DFT results

Measurements on AlCuS2 (chalcopyrite, I-42d) find a band gap of 3.49 eV (direct). With HSE06, we obtain for AlCuS2 (P63/mmc) a theoretical E_g (direct) of 2.748 eV. With r2SCAN0, we obtain for TlLi2Cl3 (Immm) a theoretical E_g (direct) of 5.960 eV. With SG4, we obtain for Al3InP4 (P3m1) a theoretical E_g (direct) of 1.631 eV. With PBEsol+D3, we obtain for H3S2 (P1) (P = 1.5 GPa) a theoretical E_g (direct) of 2.853 eV.